crystal; case; functional; result
K2PtCl6-type Rb₂WCl₆; (111) face, 11.4 Å film; PBE; electronic density of states near the Fermi level (within about 0.2 eV) 1.246 states/eV per atom
L21 MnAu₂Al; -; PW91; "electronic density of states near the Fermi level (within about 0.2 eV) 0.398 states/eV per atom; avg. Fermi velocity vF 8.172 10⁵ m/s; spin polarization near the Fermi level -30.82 %; maximum local spin moment 4.023 μ_B"